1. cubic Zn4Te3Se in P-43m, cubic: DFT-PBEsol density 5.661 g/cm³, mean distance to the nearest neighbour 2.535 Å, lattice constant a 5.964 Å, mean distance from the Zn site to its 4 nearest neighbours 2.584 Å
2. hexagonal tantalum monophosphide in P-6m2, hexagonal: DFT-PBEsol density 11.35 g/cm³, mean distance to the nearest neighbour 2.519 Å, lattice constant a 3.285 Å, lattice constant c 3.317 Å, mean distance from the Ta site to its 6 nearest neighbours 2.519 Å [observed: TaP (I41md): density = 11.1 g/cm³ (given as specific gravity)]
3. AlPt3 in Pm-3m: DFT-PBEsol density 17.51 g/cm³, mean distance to the nearest neighbour 2.738 Å, lattice constant a 3.872 Å, mean distance from the Al site to its 12 nearest neighbours 2.738 Å [observed: a = 3.876 Å (Cu3Au type); AlPt3 (phase not stated): density = 17.453 g/cm³ (X-ray)]
4. cubic Ti4Co7Ge6 in Im-3m, cubic: DFT-PBEsol density 7.960 g/cm³, mean distance to the nearest neighbour 2.439 Å, lattice constant a 7.570 Å, mean distance from the Ti site to its 12 nearest neighbours 2.697 Å
5. tetragonal MgZnSe2 in P4/mmm, tetragonal: DFT-PBEsol density 5.334 g/cm³, mean distance to the nearest neighbour 2.679 Å
6. pyrochlore Sb2Pb2O7, ε_[110] = -2%, uniaxial: DFT-PBE density 8.067 g/cm³, mean distance to the nearest neighbour 2.120 Å, shortest distance from Pb to its first shell of neighbours 2.284 Å, longest distance from Pb to its first shell of neighbours 2.404 Å, mean transverse strain 0.536 %
7. orthorhombic LiGaSTe in Fmmm, orthorhombic, 1 GPa: DFT-r2SCAN density 4.793 g/cm³, mean distance to the nearest neighbour 2.587 Å, mean distance from the Li site to its 4 nearest neighbours 2.509 Å
8. Ni in Fm-3m: DFT-PBEsol density 9.382 g/cm³, mean distance to the nearest neighbour 2.449 Å, lattice constant a 3.464 Å, mean distance from the Ni site to its 12 nearest neighbours 2.449 Å [observed: density = 8.902 g/cm³ (cubic close-packed, 298 K), a = 3.52 Å (fcc, 298 K)]
9. hexagonal InB3N4 in P-6m2, hexagonal: rev-vdW-DF2 density 3.480 g/cm³, mean distance to the nearest neighbour 1.702 Å, lattice constant a 2.948 Å, lattice constant c 12.89 Å, mean distance from the In site to its 3 nearest neighbours 1.702 Å
10. rhombohedral magnesium silicon nitride in R3m, rhombohedral: DFT-PBE density 3.015 g/cm³, mean distance to the nearest neighbour 1.794 Å, lattice constant a 3.098 Å, lattice constant c 15.98 Å, mean distance from the Mg site to its 4 nearest neighbours 2.019 Å [observed: MgSiN2 (Pna21): density = 3140 kg/m³, or 3.14 g/cm³ (ceramic, 300 K)]
11. hexagonal Ag2In in P63/mmc, hexagonal: DFT-PBE density 9.244 g/cm³, mean distance to the nearest neighbour 2.839 Å, lattice constant a 4.839 Å, lattice constant c 5.857 Å, mean distance from the Ag site to its first shell of neighbours 3.075 Å
12. Au2Na in Fd-3m: DFT-PBE density 11.10 g/cm³, mean distance to the nearest neighbour 2.966 Å, lattice constant a 7.932 Å, mean distance from the Na site to its 16 nearest neighbours 3.325 Å [observed: a = 7.81 Å (Cu2Mg type (C15))]
13. L10 NiFe in P4/mmm: DFT-PBEsol density 8.837 g/cm³, mean distance to the nearest neighbour 2.468 Å [observed: NiFe (tetrataenite, P4/mmm): density = 8.275 g/cm³ (calculated from cell)]
14. MgZnIn4O8 in F-43m: DFT-PBE density 6.060 g/cm³, mean distance to the nearest neighbour 2.097 Å, lattice constant a 9.053 Å, mean distance from the In site to its 6 nearest neighbours 2.211 Å
15. Ag3Co3Sn2 in R-3m: DFT-PBE density 9.483 g/cm³, mean distance to the nearest neighbour 2.586 Å, lattice constant a 4.508 Å, lattice constant c 22.02 Å, mean distance from the Co site to its 8 nearest neighbours 2.688 Å
16. PbCl2-type cadmium difluoride: DFT-PBE density 6.403 g/cm³, mean distance to the nearest neighbour 2.293 Å, lattice constant a 5.862 Å, lattice constant b 3.693 Å, lattice constant c 7.208 Å, mean distance from the Cd site to its 7 nearest neighbours 2.348 Å [observed: CdF2 (Fm-3m): density = 6.33 g/cm³ (298 K)]
17. Fe5B2Sn in I4/mcm: DFT-PBE density 7.527 g/cm³, mean distance to the nearest neighbour 2.130 Å, lattice constant a 5.511 Å, lattice constant c 12.19 Å, mean distance from the Sn site to its 10 nearest neighbours 2.721 Å
18. TaSi2 in P6/mmm: DFT-PBEsol density 9.065 g/cm³, mean distance to the nearest neighbour 2.558 Å, lattice constant a 4.359 Å, lattice constant c 2.640 Å, shortest distance from Ta to another atom 2.640 Å [observed: TaSi2 (P6222): density = 9.14 g/cm³ (given as specific gravity)]
19. rhombohedral ScInAl2O6 in R3, rhombohedral: DFT-PBEsol density 5.148 g/cm³, mean distance to the nearest neighbour 1.925 Å, lattice constant a 5.110 Å, lattice constant c 13.25 Å, mean distance from the In site to its 6 nearest neighbours 2.193 Å
20. Mo5Se6Te4 in P3m1: rev-vdW-DF2 density 7.260 g/cm³, mean distance to the nearest neighbour 2.621 Å, lattice constant a 3.377 Å, lattice constant c 33.90 Å, mean distance from the Mo site to its 6 nearest neighbours 2.635 Å
21. cubic TiCo2Be in Fm-3m, cubic: DFT-PBEsol density 6.910 g/cm³, mean distance to the nearest neighbour 2.389 Å, lattice constant a 5.517 Å, mean distance from the Be site to its 8 nearest neighbours 2.389 Å
22. tetragonal disodium peroxide in P42/mmc, tetragonal: DFT-PBE density 1.953 g/cm³, mean distance to the nearest neighbour 2.133 Å, lattice constant a 4.074 Å, lattice constant c 3.995 Å, mean distance from the Na site to its 4 nearest neighbours 2.269 Å [observed: NaO (P-62m): density = 2.55 g/cm³ (293 K)]
23. zinc-blende hafnium(IV) carbide: DFT-PBE density 9.882 g/cm³, mean distance to the nearest neighbour 2.182 Å, lattice constant a 5.040 Å, shortest distance from Hf to another atom 2.182 Å [observed: HfC (Fm-3m): density = 12.6 g/cm³ (theoretical density)]
24. Ti3C2Al MAX phase: DFT-PBEsol density 4.338 g/cm³, mean distance to the nearest neighbour 2.215 Å, lattice constant a 3.050 Å, lattice constant c 18.50 Å, mean distance from the Al site to its 6 nearest neighbours 2.878 Å [observed: density = 4.2 g/cm³ (312 MAX phase), a = 3.07, c = 18.58 Å (polycrystal)]